ZrNb2N3 in P-6m2, S_N defect (site 1 of 3), on 1 of 24 sublattice sites
functional: SevenNet-l3i5 (machine-learned potential)
energy of substitution: 1.71 eV

Pb6SSe3Te2 in C2/m, Pb_i× defect, supercell of 36 atoms
functional: optB86b-vdW
remark: doubtful
calculated maximum gap around the Fermi energy: 0.228 eV